GLLB-SC gives HfSnPtS6 (Cm) a hole mass (harmonic mean over directions) of 1.213 m_e.